- Ta₃Nb₂WC₆ (space group P6̄2m, No. 189): r²SCAN average DOS within approximately ±0.4 eV of the Fermi level 0.677 states/eV per atom, TaNbC₂–TaWC₂ mixing energy (P6̄m2 endmembers as reference) 16.02 meV atom⁻¹
- HfZr₅ (space group P6/mmm, No. 191): PBE average DOS within approximately ±0.4 eV of the Fermi level 0.948 states/eV per atom
- Cd₃S₂Se (space group I4/mmm, No. 139): PBEsol (remark: doubtful) average DOS within approximately ±0.4 eV of the Fermi level 0.110 states/eV per atom
- CuGaS₂ (space group P4/mmm, No. 123): PBE average DOS within approximately ±0.4 eV of the Fermi level 0.365 states/eV per atom
- YRe₂GeC (space group Cmcm, No. 63): r2SCAN+rVV10 average DOS within approximately ±0.4 eV of the Fermi level 0.516 states/eV per atom
- Co₃RhAl₄ (space group Im3̄m, No. 229), Fe replacing Al (Fe_Al), substitution level 1/16: PW91 average DOS within approximately ±0.4 eV of the Fermi level 0.455 states/eV per atom, spin polarization near the Fermi level 10.17 %, net spin magnetization integrated over the cell 5.886 Bohr magnetons, largest on-site spin moment 3.011 Bohr magnetons
- Hf₂ZrBC₂ (space group P3m1, No. 156), Ta replacing Zr (Ta_Zr), substitution level 1/4: PBE average DOS within approximately ±0.4 eV of the Fermi level 0.245 states/eV per atom
- Ta₂WTiSi₄ (space group Pmm2, No. 25): PBE average DOS within approximately ±0.4 eV of the Fermi level 0.492 states/eV per atom
- C15 HfZn2 (space group Fd-3m), neutral Hf vacancy, 24-atom cell: PBEsol (remark: doubtful) average DOS within approximately ±0.4 eV of the Fermi level 0.697 states/eV per atom
- WSi₂C₃ (space group P3m1, No. 156), As replacing C (As_C) (site 4 of 6), substitution level 1/24: PBE average DOS within approximately ±0.4 eV of the Fermi level 0.297 states/eV per atom
- PdNi₃ (space group P4/mmm, No. 123), Ag replacing Pd (Ag_Pd), 12.5% Ag-doped: PBE average DOS within approximately ±0.4 eV of the Fermi level 1.519 states/eV per atom, net spin magnetization integrated over the cell 17.54 Bohr magnetons, largest on-site spin moment 0.734 Bohr magnetons
- TaW3S6Te2 (space group P3m1): r2SCAN+D3(BJ)-ATM+SOC (remark: doubtful) average DOS within approximately ±0.4 eV of the Fermi level 0.221 states/eV per atom
- Ti2HfCN2 (space group P-3m1), Bi substituting for Hf, 1 in 4: vdW-DF average DOS within approximately ±0.4 eV of the Fermi level 0.294 states/eV per atom
- Fe₄Pt₅Ni₇ (space group Cmm2, No. 35): r²SCAN average DOS within approximately ±0.4 eV of the Fermi level 0.591 states/eV per atom, spin polarization near the Fermi level -56.26 %, largest on-site spin moment 3.379 Bohr magnetons
- Zr₂Pt₂Si₃Ge (space group Pm, No. 6): PBE average DOS within approximately ±0.4 eV of the Fermi level 0.344 states/eV per atom, ZrPtSi₂–ZrPtGe₂ mixing energy (Pmn21 endmembers as reference) 18.99 meV atom⁻¹
- MgCu₂ (space group Fd3̄m, No. 227), neutral interstitial O (Oᵢ), calculated in a cell of 24 atoms: r²SCAN average DOS within approximately ±0.4 eV of the Fermi level 0.307 states/eV per atom
- NbW2MoSe8 (space group Pmm2), neutral O interstitial, 24-atom cell: PBE+D3(BJ) average DOS within approximately ±0.4 eV of the Fermi level 0.088 states/eV per atom
- GeSi₂C₂Sn (space group P3m1, No. 156), Al replacing Si (Al_Si) (next to 4 C), substitution level 1/8: LDA (remark: doubtful) average DOS within approximately ±0.4 eV of the Fermi level 0.080 states/eV per atom
- beta-CoAl, Zn replacing Al (Zn_Al), 25% Zn-doped: PBE average DOS within approximately ±0.4 eV of the Fermi level 0.483 states/eV per atom
- PtCuAl4 (space group R-3m), Ge substituting for Al (4-fold site), 1 in 16: PBEsol average DOS within approximately ±0.4 eV of the Fermi level 0.335 states/eV per atom
- Si₂CGe (space group R3m, No. 160): PBEsol average DOS within approximately ±0.4 eV of the Fermi level 0.222 states/eV per atom
- Hf2Nb3WN6 (space group P3m1): PBEsol average DOS within approximately ±0.4 eV of the Fermi level 0.318 states/eV per atom
- OsFeNi₆ (space group C2/m, No. 12): r²SCAN average DOS within approximately ±0.4 eV of the Fermi level 1.026 states/eV per atom, spin polarization near the Fermi level -29.70 %, largest on-site spin moment 3.254 Bohr magnetons
- ordered Hf₀.₆Zr₀.₄N (space group Immm, No. 71), C replacing N (C_N) (site 3 of 3), 10% C-doped: rev-vdW-DF2 (remark: doubtful: the k-mesh, or the interpolation on it, may be too coarse) average DOS within approximately ±0.4 eV of the Fermi level 0.279 states/eV per atom